| crystal | symmetry | case | functional | result |
|---|---|---|---|---|
| NiIr2TiSi4 | Pm | +2.25% shear strain between [100] and [010] | PET-OMat-S (machine-learned potential) | E_strain 0.507 meV/atom; shear component of the stress tensor 0.514 GPa |
| Mg2GeSiN4 | Pc | +0.8% uniaxial strain along [100] | PET-MAD-S 1.6+D3(BJ) (machine-learned potential) | E_strain 0.579 meV/atom; uniaxial stress (tension positive) 2.146 GPa |
| Al7Cu2Ru5 | P4/mmm | +0.8% biaxial strain in the (001) plane | PET-OMat-S (machine-learned potential) | E_strain 1.556 meV/atom; average in-plane normal stress (+ tensile, − compressive) 2.311 GPa |
| ordered In0.5Al0.5N | R-3m | +0.5% biaxial strain in the (0001) plane | WC | E_strain 0.711 meV/atom; average in-plane normal stress (+ tensile, − compressive) 2.464 GPa |
| Ni2FeMn | Pmmm | +1.12% shear strain between [001] and [010] | SevenNet-l3i5 (machine-learned potential) | E_strain 0.533 meV/atom; shear component of the stress tensor 1.356 GPa |
| BiNbLi2O6 | R-3 | -3% biaxial strain in the (11-20) plane | r2SCAN+rVV10 | E_strain 18.78 meV/atom; average in-plane normal stress (+ tensile, − compressive) -9.375 GPa |
| Mn5NiSnGe | Amm2 | -1.5% uniaxial strain along [001], other dimensions held | MACE-MPA-0 (machine-learned potential) | E_strain 1.608 meV/atom; uniaxial stress (tension positive) -2.592 GPa |
| Sn2CGe | R3m | +0.75% biaxial strain in the (0001) plane | MACE-MPA-0 (machine-learned potential) | E_strain 0.799 meV/atom; average in-plane normal stress (+ tensile, − compressive) 0.770 GPa |
| Si2GeO6 | C222 | +1% biaxial strain in the (100) plane | SevenNet-0 (machine-learned potential) | E_strain 1.545 meV/atom; average in-plane normal stress (+ tensile, − compressive) 1.659 GPa |
| In2Sc2YN5 | Imm2 | +1.6% biaxial strain in the (001) plane, other dimensions held | PET-MAD-S 1.6 (machine-learned potential) | E_strain 8.712 meV/atom; average in-plane normal stress (+ tensile, − compressive) 6.722 GPa |
| ordered Ge0.2Si0.8 | R3m | +2% biaxial strain in the (10-10) plane, other dimensions held | PET-OMAD-S (machine-learned potential) | E_strain 10.08 meV/atom; average in-plane normal stress (+ tensile, − compressive) 3.754 GPa |
| FeB (iron monoboride) | Pnma | -4.5% uniaxial strain along [100] | CHGNet 0.3.0 (machine-learned potential) | E_strain 6.260 meV/atom; uniaxial stress (tension positive) -5.625 GPa |